DFT results

wurtzite GaN (P63mc), Au on Ga's site, charge -1, spin 1/2, about C3v symmetry, nucleus: Ga with 4 N at 1.88 to 1.96 Å, 3.21 Å from the atom with the most spin, mean of 6 alike / DFT-HSE06 (remark: the isotropic part lacks core polarization) / ⁶⁹Ga principal hyperfine coupling constant (smallest in magnitude): -3.95 MHz / ⁶⁹Ga principal hyperfine coupling constant (second largest in magnitude): -4.89 MHz / ⁶⁹Ga principal hyperfine coupling constant (largest in magnitude): -5.17 MHz